Q: What does r²SCAN give for Ta_Si in zircon-type HfSiO4?
A: The Bader charge of the Ta atom in charge state +1 is 2.86 e, the Bader charge of the Ta atom in charge state 0 is 2.44 e, the Bader charge of the Ta atom in charge state -2 is 2.05 e, the Bader charge of the Ta atom in charge state -4 is 1.67 e and the Bader charge of the Ta atom in charge state -5 is 1.44 e.

Task: estimate the r²SCAN+rVV10 result for Ta_Ge in triclinic ordered GeSe0.25S0.75 (P-1, No. 2) (ordered compound, not a random alloy, Wyckoff site 2i, 3 × S at d_avg = 2.44 Å) (remark: this charge state isn't settled).
Answer: Bader charge of the Ta atom in charge state 0 1.47 e and Bader charge of the Ta atom in charge state -1 1.45 e